Simulation summary

## Sr2ZnAsBi [Cmc21, No. 36]
optB88-vdW results
remark: doubtful: it includes the strain energy of another functional's geometry
formation energy: -0.88 eV per atom

## GaAu2AlBa [I-4m2, No. 119]
PBEsol results
elastic constant C33: 87.78 GPa
elastic constant C44: 34.51 GPa
Drude plasma energy (mean over directions): 5.268 eV
Drude plasma energy (in the basal plane): 5.847 eV
Drude plasma energy (along c): 3.856 eV
resistivity times mean free path, ρλ (mean over directions): 11.83 10⁻¹⁶ Ω m²